DFT results

As2 Sb1 Sn2 [R3̄m, rhombohedral] was studied in r²SCAN, from the Fermi surface, where its mean plasma energy ħω_p from r²SCAN equals 7.82 eV. SnTa2Se4 [R-3m] was studied in r²SCAN, from the Fermi surface, where its mean plasma energy ħω_p from r²SCAN equals 3.54 eV. Within r²SCAN, from the Fermi surface, As1 Sn4 [R3̄m, rhombohedral] is found to have a mean plasma energy ħω_p from r²SCAN of 6.49 eV. Bi2 Sn2 Te3 [R3̄m, rhombohedral] was studied in r²SCAN, from the Fermi surface, where its mean plasma energy ħω_p from r²SCAN equals 4.65 eV. anti-CdI2-type Ti₂O [P3̄m1, trigonal] was studied in r²SCAN, from the Fermi surface, where its mean plasma energy ħω_p from r²SCAN equals 3.82 eV. Hg2 Ti1 [P3̄m1, trigonal] was studied in r²SCAN, from the Fermi surface, where its mean plasma energy ħω_p from r²SCAN equals 3.97 eV. Ag1 Te2 [P3̄m1, trigonal] was studied in r²SCAN, from the Fermi surface, where its mean plasma energy ħω_p from r²SCAN equals 6.86 eV. Within r²SCAN, from the Fermi surface, Ga5Sb2 [R-3m] is found to have a mean plasma energy ħω_p from r²SCAN of 7.07 eV.